First-principles data

At the PET-MAD-S 1.6 (machine-learned potential) level, K4HClBr2 in P2/m shows a shear modulus (VRH average) of 9.91 GPa, an aggregate Young's modulus Y (VRH) of 24.47 GPa, a VRH Poisson's ratio of 0.234, a longitudinal wave speed cL in a polycrystal of 3.526 km/s, an aggregate shear-wave velocity VS of 2.078 km/s and a θD^el of 216.2 K.